Computed values

* HgBe3S3Se (space group R3m): DFT (PBEsol) volume 17.2 Å³/atom
* NbCoIrSi2 (space group I-4m2, no. 119): HSE06 hybrid DFT elastic constant C44 80.92 GPa, Poisson's ratio (Hill average) 0.301, longitudinal speed of sound in a polycrystal 6.273 km/s, transverse speed of sound in a polycrystal 3.346 km/s, elastic Debye temperature 465.2 K